Computed values

transition-state theory on optB88-vdW//r2SCAN+rVV10 run on amorphous SiO₂ surface bearing 4.1 OH groups per nm², reaction O-H* + MoO2Cl2 → O-MoO2Cl* + HCl at a full inhibitor layer of pivalic acid (bound by tBuCOOH + OH* → C5H9O2* + H2O; 2.8 per nm²), 1.45 nm² cell, gas at 10 Pa (remark: not checked against measurements; one patch of a glass that a learned potential made; the slab has a lower form; with estimated vibrations) finished: log10(r_net / s⁻¹) per site at 250 °C, competing reactions neglected = -0.1, log10(r_net / s⁻¹) per site at 400 °C, competing reactions neglected = -0.2, log10(r_net / s⁻¹) per site at 550 °C, competing reactions neglected = -0.3
transition-state theory on r2SCAN+rVV10 run on pristine Ru(0001), reaction Si(OH)(OtBu)3 → Si(OtBu)3* + OH* (Si(OH)(OtBu)3 = tris(tert-butoxy)(hydroxy)silane), 1.01 nm² cell, gas at 10 Pa (remark: this method missed its lab check on sticking probabilities; a lower path may exist; crowded by its periodic images; the product can fall back, so it assumes a further step that takes 1 s; with estimated vibrations) finished: log10(r_net / s⁻¹) per site at 150 °C, competing reactions neglected = 1.5, log10(r_net / s⁻¹) per site at 250 °C, competing reactions neglected = 1.8, log10(r_net / s⁻¹) per site at 350 °C, competing reactions neglected = 0.9, log10(r_net / s⁻¹) per site at 450 °C, competing reactions neglected = -1.2
transition-state theory on optB88-vdW//r2SCAN+rVV10 run on pristine W(110), reaction AlMe2(OiPr) → AlMe(OiPr)* + Me* (AlMe2(OiPr) = isopropoxodimethylaluminium), 1.13 nm² cell, gas at 10 Pa (remark: r2SCAN+rVV10 missed its lab check on sticking probabilities; an unconfirmed saddle; the product can fall back, so it assumes a further step that takes 1 s; with estimated vibrations) finished: log10(r_net / s⁻¹) per site at 150 °C, competing reactions neglected = 3.6, log10(r_net / s⁻¹) per site at 250 °C, competing reactions neglected = 3.0, log10(r_net / s⁻¹) per site at 350 °C, competing reactions neglected = 2.5, log10(r_net / s⁻¹) per site at 450 °C, competing reactions neglected = 2.2
transition-state theory on ωB97M-V//r2SCAN+rVV10 run on amorphous Si3N4 with 4.3 NH2 and 4.3 NH per nm², carrying the product of Mo(CO)6 → Mo(CO)5* + CO, reaction Mo(CO)5* + H2 → Mo(CO)5(H2) (which leaves the surface), 1.16 nm² cell, gas at 10 Pa (remark: not checked against measurements; its edge-sharing tetrahedra may be unusually reactive; one patch of a glass that a learned potential made; the slab has a lower form) finished: log10(r_net / s⁻¹) per site at 150 °C, competing reactions neglected = -7.4, log10(r_net / s⁻¹) per site at 250 °C, competing reactions neglected = -5.3, log10(r_net / s⁻¹) per site at 350 °C, competing reactions neglected = -3.8, log10(r_net / s⁻¹) per site at 450 °C, competing reactions neglected = -2.7
transition-state theory on r2SCAN+rVV10 run on amorphous Al₂O₃ surface bearing 7.2 OH groups per nm², reaction O-H* + AlMe2(OiPr) → O-AlMe(OiPr)* + CH4 (AlMe2(OiPr) = isopropoxodimethylaluminium) at a full inhibitor layer of acetic acid (bound by AcOH + OH* → C2H3O2* + H2O; 5.4 per nm²), less one molecule per cell,, 1.11 nm² cell, gas at 10 Pa (remark: not checked against measurements; one patch of a glass that a learned potential made; the reference layer relaxed to a lower form; the slab has a lower form; with estimated vibrations) finished: log10(r_net / s⁻¹) per site at 150 °C, competing reactions neglected = -5.3, log10(r_net / s⁻¹) per site at 250 °C, competing reactions neglected = -3.0, log10(r_net / s⁻¹) per site at 350 °C, competing reactions neglected = -3.1